Calculated properties

Calculations on the reaction Zn* + Hdmae(g) → Zn(dmae)* + H* (on O) (dmae = 2-dimethylaminoethoxide) at a top Zn atom (originally bonded to 3 O) on bare (10-10) face of hexagonal wurtzite ZnO (A = 1.34 nm² per surface cell) with rev-vdW-DF2//r2SCAN+rVV10 (remark: not checked against measurements) yield an energy of reaction for ligand uptake of -2.05 eV.

Calculations on the reaction La(hfac)2* + F* + Hhfac(g) → La(hfac)3* + HF(g) at a top La atom (originally bonded to 9 F) on (0001)-oriented LaF3 surface (A = 1.33 nm² per surface cell) with HSE06-D3(BJ)//r2SCAN+rVV10 (remark: not checked against measurements; a state may be metastable; crowded by its periodic images) yield an energy of reaction for ligand uptake of 0.72 eV.

With RPBE//r2SCAN+rVV10, we obtain for the reaction Ga(acac)* + F* + Hacac(g) → Ga(acac)2* + HF(g) at a top Ga atom (originally bonded to 5 F) on GaF3(01-12) at its fivefold site (A = 2.01 nm² per surface cell) (remark: not checked against measurements; a state may be metastable) an energy of reaction for ligand uptake of 1.90 eV.

With RPBE//r2SCAN+rVV10, we obtain for the reaction Al(acnac)2* + Hacnac(g) → Al(acnac)3* + H* (on O) (acnac = 4-iminopent-2-en-2-olate) at a top Al atom (originally bonded to 3 O) on bare alpha-Al2O3(0001) (A = 1.37 nm² per surface cell) (remark: not checked against measurements; a state may be metastable; crowded by its periodic images) an energy of reaction for ligand uptake of -0.73 eV.

With RPBE//r2SCAN+rVV10, we obtain for the reaction Zr(C2H5)3* + F* + C2H6(g) → Zr(C2H5)4* + HF(g) at a top Zr atom (originally bonded to already come out onto the surface, 6.4 Å from its site, and has 6 F) on fluorinated monoclinic ZrO2(-111) surface at a F coverage of 18.0 nm⁻² (rebuilt surface, 1.33 nm² simulation cell) (remark: not checked against measurements; includes a rearrangement of the surface; the surface has many rebuilt forms, and lower ones may exist; the surface is metastable, as it has a lower form) an energy of reaction for ligand uptake of 2.99 eV.

With ωB97M-V//r2SCAN+rVV10, we obtain for the reaction Mg(OiPr)* + Cl* + iPrOH(g) → Mg(OiPr)2* + HCl(g) at a top Mg atom (originally bonded to 5 Cl) on (10-14)-oriented MgCl2 surface (A = 1.56 nm² per surface cell) (remark: not checked against measurements) an energy of reaction for ligand uptake of 0.30 eV.

With RPBE//r2SCAN+rVV10, we obtain for the reaction Al* + TMEDA(g) → Al(TMEDA)* (TMEDA = tetramethylethylenediamine) at the added Al atom (originally bonded to 5 F) on alpha-AlF3 (01-12) slab with one surplus AlF3 formula unit on the surface (A = 1.92 nm² per surface cell) (remark: not checked against measurements) an energy of reaction for ligand uptake of -1.43 eV.

Calculations on the reaction Zr* + F* + CH4(g) → Zr(CH3)* + HF(g) at a top Zr atom (originally bonded to 6 F) on (100) crystal plane of beta-phase ZrF4, as a surface (A = 1.54 nm² per surface cell) with HSE06-D3(BJ)//r2SCAN+rVV10 (remark: not checked against measurements) yield an energy of reaction for ligand uptake of 2.26 eV.

Calculations on the reaction Ti* + Hacac(g) → Ti(acac)* + H* (on O) at a top Ti atom (originally bonded to 5 O) on pristine anatase TiO2(101) (A = 1.55 nm² per surface cell) with r2SCAN+rVV10 (remark: not checked against measurements) yield an energy of reaction for ligand uptake of -1.53 eV.

With rev-vdW-DF2//r2SCAN+rVV10, we obtain for the reaction HfI2* + F* + HI(g) → HfI3* + HF(g) at a top Hf atom (originally bonded to 6 F) on amorphous HfF4 (a-HfF4) (A = 1.39 nm² per surface cell) (remark: not checked against measurements; a state may be metastable; one site of one small amorphous model) an energy of reaction for ligand uptake of 0.63 eV.

With RPBE//r2SCAN+rVV10, we obtain for the reaction AlBr2* + F* + SiBr4(g) → AlBr3* + SiFBr3(g) at a top Al atom (originally bonded to 4 F and 2 O) on amorphous AlOF (in a rebuilt form of the surface, 1.39 nm² cell) (remark: not checked against measurements; a state may be metastable; one site of one small amorphous model) an energy of reaction for ligand uptake of 0.83 eV.

With ωB97M-V//r2SCAN+rVV10, we obtain for the reaction Zr(acac)2* + F* + Sn(acac)2(g) → Zr(acac)3* + SnF(acac)(g) at a top Zr atom (originally bonded to 6 F) on β-ZrF4(100) (1.54 nm² cell) (remark: not checked against measurements; a state may be metastable; crowded by its periodic images) an energy of reaction for ligand uptake of -0.02 eV.

With rev-vdW-DF2//r2SCAN+rVV10, we obtain for the reaction Hf* + PEt3(g) → Hf(PEt3)* at a top Hf atom (originally bonded to 4 O and 3 Cl) on chlorinated m-HfO2(-111) with 9.2 Cl/nm² (A = 1.31 nm² per surface cell) (remark: not checked against measurements; a state may be metastable; includes the strain of a crowded layer; may include a rearrangement of the surface) an energy of reaction for ligand uptake of -1.71 eV.

With HSE06-D3(BJ)//r2SCAN+rVV10, we obtain for the reaction Zn* + CO(g) → Zn(CO)* at a top Zn atom (originally bonded to 5 F) on ZnF2(110) (1.65 nm² cell) (remark: not checked against measurements) an energy of reaction for ligand uptake of -0.56 eV.

Calculations on the reaction Ni(SCH3)* + Cl* + CH3SH(g) → Ni(SCH3)2* + HCl(g) at a top Ni atom (originally bonded to 5 Cl) on (10-14)-oriented NiCl2 surface (A = 1.44 nm² per surface cell) with HSE06-D3(BJ)//r2SCAN+rVV10 (remark: not checked against measurements) yield an energy of reaction for ligand uptake of 0.09 eV.

Calculations on the reaction Ga* + F* + SiCl4(g) → GaCl* + SiFCl3(g) at a top Ga atom (originally bonded to 3 N and 3 F) on GaN(0001), with three F for every four top Ga atoms (1.40 nm² cell) with rev-vdW-DF2//r2SCAN+rVV10 (remark: not checked against measurements; the polar slab has an unscreened field) yield an energy of reaction for ligand uptake of -0.95 eV.

Calculations on the reaction Ga* + F* + H2(g) → GaH* + HF(g) at a top Ga atom (originally bonded to 3 F and 2 O) on fluorinated (010)-oriented beta-phase Ga2O3, fluorine areal density 11.6×10¹⁴ cm⁻² (A = 1.37 nm² per surface cell) with HSE06-D3(BJ)//r2SCAN+rVV10 (remark: not checked against measurements; a state may be metastable; the surface is metastable, as it has a lower form) yield an energy of reaction for ligand uptake of 0.49 eV.

Calculations on the reaction Co(HCOO)* + Cl* + HCOOH(g) → Co(HCOO)2* + HCl(g) at a top Co atom (originally bonded to 5 Cl) on (10-14)-oriented CoCl2 surface (A = 1.49 nm² per surface cell) with ωB97M-V//r2SCAN+rVV10 (remark: not checked against measurements) yield an energy of reaction for ligand uptake of 0.28 eV.

With r2SCAN+rVV10, we obtain for the reaction In* + Htfac(g) → In(tfac)* + H* (on O) (tfac = trifluoroacetylacetonate) at a top In atom (originally bonded to 5 O) on clean In2O3(111), bixbyite (D5_3) structure (A = 1.78 nm² per surface cell) (remark: not checked against measurements; a state may be metastable) an energy of reaction for ligand uptake of -2.27 eV.

Calculations on the reaction Si* + F* + iPrOH(g) → Si(OiPr)* + HF(g) at a top Si atom (originally bonded to 3 O and 1 F) on α-cristobalite SiO2(101) with 4.9 F per nm² (1.63 nm² cell) with RPBE//r2SCAN+rVV10 (remark: not checked against measurements) yield an energy of reaction for ligand uptake of 0.55 eV.

With r2SCAN+rVV10, we obtain for the reaction Zn(acac)* + Cl* + Hacac(g) → Zn(acac)2* + HCl(g) at a top Zn atom (originally bonded to 4 Cl) on (100) surface of δ-ZnCl2 (A = 1.82 nm² per surface cell) (remark: not checked against measurements) an energy of reaction for ligand uptake of 0.59 eV.